DFT results

| formula | symmetry | system | method | result |
|---|---|---|---|---|
| zirconium tantalum phosphide ZrTaP | P6̄2m | - | MACE-MPA-0 (machine-learned potential) | shear modulus (Hill average) 98.22 GPa; Young's modulus (Hill average) 253.3 GPa; elastic constant C11 325.7 GPa; elastic constant C12 158.1 GPa; elastic constant C13 135.6 GPa; elastic constant C33 299.6 GPa |
| Cu₂ZnSnS₂Te₂ | Fmm2 | at a pressure of 2 GPa | PET-OMat-S (machine-learned potential) | volume 23.8 Å³/atom |